Computed values

formula  symmetry  functional  remark  result
orthorhombic Hf2CuNaSe5  Cmcm, No. 63  r²SCAN+rVV10  -  ΔEf -1.3 eV atom⁻¹
tetragonal CrSO4F  P4/n, No. 85  r²SCAN+U  -  density 3.71 g/cc
trigonal H6O2LiAlF6  P-3m1, No. 164  r²SCAN+rVV10  -  density 1.62 g/cc; energy above the lowest-energy combination of other phases 41 meV/atom; cohesive energy per atom 4.09 eV atom⁻¹
monoclinic Fe2PbTe4  C2/m, No. 12  r²SCAN+rVV10  -  volume per atom 31 Å³ per atom
cubic SnIrMgPr  F-43m, No. 216  r²SCAN  4f moments left out  net magnetic moment μ 0.0 μB per atom
Ba2GdUO6  Fm-3m  r²SCAN  -  volume per atom 17 Å³ per atom
RbGd2CuSe4  Cmcm  r²SCAN+rVV10  -  bulk modulus B 50 GPa
monoclinic NaVO3 (sodium metavanadate)  C2/m, No. 12  r²SCAN  -  net magnetic moment μ 0.0 μB per atom